Simulation summary

[r²SCAN] oxygen at the Σ3 (111)[11̄0] symmetric tilt grain boundary in fcc copper, 1 solute atom per 0.66 nm² (remark: only its sign was checked against measurements): change in ideal work of separation per segregant atom, Rice-Wang thermodynamic model, segregant at its most favourable site on either fracture surface (negative if embrittling) = -1.79 eV, solute-induced change in work of separation, with the solute at its most stable site on either fracture surface = -0.43 J m-2
[r²SCAN] amorphous InGaZnO₄ with a low mass density of 4.75 g cm⁻³, In atom (bonded to 4 O; 3.99 Å from the defect) at interstitial H (charge -1; as H on metal; nearest metals Zn at 1.7 Å, In at 2.1 Å, Zn at 2.9 Å, In at 2.9 Å and Ga at 3.3 Å) (remark: not checked against measurements; a learned potential made the glass; usually not the lowest form at this charge; without the cell's charged background, about 0.2 eV higher per unit of positive charge; with the core hole its sign may differ): In 1s BE shift (initial state only) vs. mean In BE of the defect-free film = 0.17 eV, defect-induced initial-state shift in the In 1s binding energy of the same atom = -0.06 eV
[PBEsol on HSE06 geometries] α-quartz SiO2 (P3221), interstitial F next to interstitial H, charge -1, spin 1/2, about C1 symmetry, nucleus: F with 1 Si at 1.70 Å, part of the defect, 2.55 Å from the atom with the most spin (remark: this charge is never the stable one): net unpaired spin inside the atomic Voronoi polyhedron = 0.012 electrons
[DD-RSH-CAM] sinoite (disilicon dinitride oxide), interstitial silver (remark: this charge state isn't settled): nearest-neighbour Ag–Si distance, charge state -3 = 2.50 Å